Calculated properties

We ran LDA on ZrSn3O8 (Immm) and found that its computed largest eigenvalue gap in the neighborhood of the Fermi level is 1.820 eV and its computed gap between the highest occupied and lowest unoccupied levels is 1.820 eV.